Calculated properties

## BaPd2Cu3 (P6/mmm)
r2SCAN results
net magnetization: 0.00 μ_B/atom

## RbAg2F5 (Cmmm)
r2SCAN results
net magnetization: 0.00 μ_B/atom

## YTh2SiN5 (P-4c2)
r2SCAN results
net magnetization: 0.00 μ_B/atom

## CO2-I
r2SCAN results
net magnetization: 0.00 μ_B/atom

## NaAgTe (Pnma)
r2SCAN results
net magnetization: 0.00 μ_B/atom

## Sc3Al2N4 (P-3m1)
r2SCAN results
net magnetization: 0.00 μ_B/atom

## LiSrBi (Pnma)
HSE06 results
net magnetization: 0.00 μ_B/atom

## CdVBr4 (P2/m)
r2SCAN results
net magnetization: 0.00 μ_B/atom

## K3BP2 (C2/c)
r2SCAN results
net magnetization: 0.00 μ_B/atom

## K2SnF6 (Fm-3m)
r²SCAN+U results
net magnetization: 0.00 μ_B/atom

## SrCaPb (F-43m)
r2SCAN results
net magnetization: 0.00 μ_B/atom

## Bi4O3(PO4)2 (P1)
PBE results
net magnetization: 0.00 μ_B/atom